{"compound": "RbMgMnCl6", "space_group": "C2", "method": "r2SCAN+U+rVV10", "average volume per atom [Å3/atom]": 28.0}
{"compound": "LiPbRhF6", "space_group": "P-31c", "method": "r2SCAN", "average volume per atom [Å3/atom]": 14.1}
{"compound": "NaMg2AlTe4", "space_group": "Pmn2_1", "method": "r2SCAN+rVV10", "average volume per atom [Å3/atom]": 33.8}
{"compound": "SrNpIrO6", "space_group": "P-31c", "method": "r2SCAN+U", "average volume per atom [Å3/atom]": 15.0}
{"compound": "In2Sn2S5", "space_group": "C2/m", "method": "r2SCAN+rVV10", "average volume per atom [Å3/atom]": 27.7}
{"compound": "Hf2Pd3Cu2", "space_group": "C2/m", "method": "r2SCAN", "average volume per atom [Å3/atom]": 15.5}
{"compound": "Ba3Zn8", "space_group": "Immm", "method": "r2SCAN", "average volume per atom [Å3/atom]": 25.3}
{"compound": "Tl2PaSb2S6", "space_group": "C2/m", "method": "r2SCAN+rVV10", "average volume per atom [Å3/atom]": 28.1}
{"compound": "Pd3PtAl3Ge", "space_group": "R3", "method": "r2SCAN", "average volume per atom [Å3/atom]": 14.6}
{"compound": "Mg2AgIn8", "space_group": "P4/mmm", "method": "r2SCAN", "average volume per atom [Å3/atom]": 24.4}
{"compound": "ZnTa4Te4Se4", "space_group": "F-43m", "method": "r2SCAN+rVV10", "average volume per atom [Å3/atom]": 24.7}
{"compound": "Hf3Pd12Bi", "space_group": "P4/mmm", "method": "r2SCAN", "average volume per atom [Å3/atom]": 16.2}
{"compound": "Ir6InB5", "space_group": "C2/m", "method": "r2SCAN", "average volume per atom [Å3/atom]": 12.6}
{"compound": "Y8CoSn2", "space_group": "C2/m", "method": "r2SCAN", "average volume per atom [Å3/atom]": 28.8}
{"compound": "CsV2O4(IO3)3", "space_group": "Ima2", "method": "r2SCAN", "average volume per atom [Å3/atom]": 15.6}
{"compound": "CaMg5P4", "space_group": "P-3m1", "method": "r2SCAN", "average volume per atom [Å3/atom]": 20.5}